Calculated properties

Vacancy-mediated Al diffusion on the Ti sublattice in α-titanium [P6_3/mmc, hexagonal] (path: the lowest for long-range travel within one plane) was studied in RPBE (remark: a rival form or path lies close; the same calculation in PBEsol missed its lab check), where its lowest eigenvalue of the saddle-point elastic dipole tensor relative to the orientation-averaged ground state (positive for lattice expansion) equals -4.2 eV, its ΔP2 (ΔP1 ≤ ΔP2 ≤ ΔP3), principal values of the saddle-point elastic dipole minus the orientation-averaged ground-state dipole, positive = expansive equals -0.8 eV and its largest eigenvalue of ΔPij = Pij(saddle) − ⟨Pij(ground state)⟩ averaged over orientations (positive for lattice expansion) equals 8.3 eV.

diffusion of the As interstitial or interstitialcy along the Σ13 (510)[001] symmetric tilt grain boundary in diamond-cubic Si (in the 0 charge state) was studied in DFT (PBEsol) (remark: not checked against measurements), where its migration barrier along [001] equals 1.13 eV, its migration barrier along [1-50] equals 1.04 eV, its lowest-direction migration energy relative to bulk equals 0.80 eV and its migration barrier in the easiest direction minus the bulk's, plus the segregation energy equals -1.08 eV.

A surface Cu atom (bonded to 9 Cu, and to C of the adsorbate; 0.1 Å above the adsorbate-free surface's top heavy atom; one of 2 alike) beside the adsorbed product of the step RuCp2 → Ru(C5H5)* + C5H5* on bare Cu(111) (coverage 1.14 per nm²) was studied in r2SCAN on r2SCAN+rVV10 geometries (remark: the product may have lower forms), where its atoms-in-molecules (AIM) charge on Cu in the ground state equals 0.12 e and its Cu Bader charge (core-hole state, incl. hole charge) equals 0.61 e.

A complex of a Zn vacancy defect and a H interstitial defect in indium gallium zinc oxide [P2/m, monoclinic] (no cation disorder, net spin moment per supercell 1 μB in charge state 0 and 0 μB in charge state -1) was studied in r2SCAN meta-GGA (remark: one charge is never the lowest (negative U)), where its generalized coordinate change ΔQ, charge states 0/-1 equals 0.95 amu^½ Å and its maximum atomic displacement between charge states 0 and -1 equals 0.07 angstrom.